According to HSE06 hybrid DFT, substitutional Os on the Hf site in m-HfO$_2$ (charge -3, spin 1/2, about C1 symmetry, nucleus: Hf with 7 O at 2.05 to 2.21 Å, 3.52 Å from the atom with the most spin, mean of 2 alike) (remark: hardly checked against measurements for such a metal; this charge is never the stable one; the isotropic part lacks core polarization) has a principal ¹⁷⁷Hf hyperfine value (smallest in size) of 8.39 MHz, a principal ¹⁷⁷Hf hyperfine value (middle in size) of 8.69 MHz and a principal ¹⁷⁷Hf hyperfine value (largest in size) of 10.3 MHz.